{"formula": "Ag3YSi2", "sg": "P6/mmm", "xc": "MACE-MPA-0 (machine-learned potential)", "bulk modulus [GPa]": 90}
{"formula": "Nb", "observed": "bulk modulus = 171.8 GPa (single crystal, from measured elastic constants)", "xc": "LDA", "bulk modulus [GPa]": 194}
{"formula": "CoRuAs", "sg": "P4/nmm", "xc": "PET-OMat-S (machine-learned potential)", "bulk modulus [GPa]": 205}
{"formula": "Ge5HfN8", "sg": "R-3m", "xc": "SevenNet-l3i5+D3(BJ) (machine-learned potential)", "bulk modulus [GPa]": 206}
{"formula": "pyrite-type TiO2", "sg": "Pa-3", "observed": "TiO2 (tetragonal): bulk modulus = 206 GPa (293 K, polycrystal average from single-crystal data)", "xc": "GFN1-xTB (tight binding)", "bulk modulus [GPa]": 158}
{"formula": "CdCaGeP2", "sg": "P63mc", "xc": "r²SCAN", "bulk modulus [GPa]": 56}
{"formula": "MoNbTi2Si8", "sg": "Pmm2", "xc": "PET-OMat-S (machine-learned potential)", "bulk modulus [GPa]": 144}
{"formula": "AlGaInP3", "sg": "P3m1", "case": "at the lattice parameters of InGaAlAs3", "xc": "PBEsol", "bulk modulus [GPa]": 45}
{"formula": "Ti4CN3", "sg": "C2/m", "xc": "GFN1-xTB (tight binding)", "bulk modulus [GPa]": 241}
{"formula": "InScO3", "sg": "Pm-3m", "xc": "PBEsol", "bulk modulus [GPa]": 139}
{"formula": "Cr2Zr3HfN6", "sg": "P-3m1", "xc": "MACE-MPA-0 (machine-learned potential)", "bulk modulus [GPa]": 202}
{"formula": "In3GaH12", "sg": "R-3m", "xc": "r²SCAN", "bulk modulus [GPa]": 30}